a Ti2RhSi2(100) slab [C2/m, monoclinic] (8.6 Å thick film) was studied in r2SCAN, where its surface energy σ equals 2.19 J m-2.
The (10-10) surface of K4ZnSb2 [R-3m] (8.6 Å film) was studied in PBEsol, where its surface energy σ equals 0.30 J m-2.
The (100) surface of Zn2GaNO2 [Cmc21] (4.8 Å film) was studied in LDA (remark: doubtful: it includes the strain energy of another functional's geometry), where its surface energy σ equals 1.07 J m-2.
Within HSE06, a Ta2W3(10-11) slab [R-3m, rhombohedral] (15.0 Å thick film) (remark: doubtful: it includes the strain energy of another functional's geometry) is found to have a surface energy σ of 3.82 J m-2.
a double perovskite Ba2YMoO6(110) slab (8.8 Å thick film) was studied in SevenNet-l3i5 (machine-learned potential), where its surface energy σ equals 0.90 J m-2.
Within PBEsol, a W2NiB2(010) slab [Immm, orthorhombic] (4.5 Å thick film) is found to have a surface energy σ of 3.33 J m-2.
Within r2SCAN, the (100) surface of La2Ag2O5 [C2/m] (18.4 Å film) is found to have a surface energy σ of 0.67 J m-2.
Within SevenNet-0 (machine-learned potential), a Ni2AgCu5(110) slab [Pmm2, orthorhombic] (6.2 Å thick film) is found to have a surface energy σ of 1.25 J m-2.
Within PBEsol, a PtZn3(100) slab [I4/mmm, tetragonal] (9.3 Å thick film) is found to have a surface energy σ of 1.55 J m-2.
Within LDA, a Np2Rh2In(100) slab [P4/mbm, tetragonal] (3.7 Å thick film) (remark: doubtful: it includes the strain energy of another functional's geometry) is found to have a surface energy σ of 1.75 J m-2.
a Sr2Pt3Zn6(10-10) slab [P-62m, hexagonal] (6.7 Å thick film) was studied in HSE06 (remark: doubtful: it includes the strain energy of another functional's geometry), where its surface energy σ equals 0.90 J m-2.
a BaMg3(0001) slab [P63/mmc, hexagonal] (8.0 Å thick film) was studied in PET-MAD-S 1.6 (machine-learned potential) (remark: doubtful: the cell, or its vacuum, may be too small for this result), where its surface energy σ equals 0.52 J m-2.
Within r²SCAN+SOC, the (100) surface of CaAuZn3 [I4mm] (8.1 Å film) (remark: doubtful: it includes the strain energy of another functional's geometry) is found to have a surface energy σ of 0.95 J m-2.
Within PET-OMat-S (machine-learned potential), a ZrMoSi(100) slab [Pnma, orthorhombic] (3.5 Å thick film) is found to have a surface energy σ of 2.44 J m-2.
Within HSE06, the (11-20) surface of CaPtAs [P-6m2] (4.2 Å film) (remark: doubtful: it includes the strain energy of another functional's geometry) is found to have a surface energy σ of 0.94 J m-2.
The (110) surface of Ca5Mg4Al [P4/mmm] (8.2 Å film) was studied in PET-OMat-S (machine-learned potential), where its surface energy σ equals 0.54 J m-2.
a Li4OBr2(100) slab [I4/mmm, tetragonal] (7.8 Å thick film) was studied in r²SCAN+D3(BJ)-ATM, where its surface energy σ equals 0.51 J m-2.
The (010) surface of Sc2RuGeSi [C2/m] (4.0 Å film) was studied in r2SCAN, where its surface energy σ equals 1.99 J m-2.
Within LDA, the (100) surface of CdAs2 [Pna21] (10.3 Å film) (remark: doubtful: it includes the strain energy of another functional's geometry) is found to have a surface energy σ of 0.43 J m-2.
a LuPb2(100) slab [I4/mmm, tetragonal] (7.7 Å thick film) was studied in LDA (VWN) (remark: doubtful: it includes the strain energy of another functional's geometry), where its surface energy σ equals 0.99 J m-2.
a ZrIrCuAl(110) slab [F-43m, cubic] (6.6 Å thick film) was studied in LDA (remark: doubtful: it includes the strain energy of another functional's geometry), where its surface energy σ equals 2.08 J m-2.
an Au2Zn2In(100) slab [P4/mbm, tetragonal] (3.9 Å thick film) was studied in r2SCAN, where its surface energy σ equals 0.88 J m-2.
Within MACE-MPA-0 (machine-learned potential), a Cr3Pd2(110) slab [I4/mmm, tetragonal] (5.9 Å thick film) is found to have a surface energy σ of 1.53 J m-2.
Within BLYP, an IrGaGe2(110) slab [Cmcm, orthorhombic] (7.1 Å thick film) (remark: doubtful: it includes the strain energy of another functional's geometry) is found to have a surface energy σ of 0.70 J m-2.
a Co3Cu2Al2(11-20) slab [R3m, rhombohedral] (6.5 Å thick film) was studied in PBEsol, where its surface energy σ equals 1.74 J m-2.
a Zr3Ti2Ag(110) slab [P4/mmm, tetragonal] (8.7 Å thick film) was studied in r2SCAN, where its surface energy σ equals 1.66 J m-2.
Within EAM (force field), a TaMo(110) slab [I4/mmm, tetragonal] (4.8 Å thick film) is found to have a surface energy σ of 2.50 J m-2.
a Rb5H3Cl2(100) slab [C2/m, monoclinic] (12.5 Å thick film) was studied in r2SCAN, where its surface energy σ equals 0.30 J m-2.
a Mn3Ni(0001) slab [P63/mmc, hexagonal] (7.8 Å thick film) was studied in PBEsol, where its surface energy σ equals 3.14 J m-2.
an YZrHCl(11-20) slab [R3m, rhombohedral] (7.0 Å thick film) was studied in r2SCAN (remark: doubtful: it includes the strain energy of another functional's geometry), where its surface energy σ equals 0.71 J m-2.
a CoAuSn4(101) slab [P4/mmm, tetragonal] (3.7 Å thick film) was studied in r2SCAN, where its surface energy σ equals 0.58 J m-2.
Within r²SCAN+SOC, a Hf4TaN4(001) slab [I4/m, tetragonal] (9.1 Å thick film) is found to have a surface energy σ of 1.76 J m-2.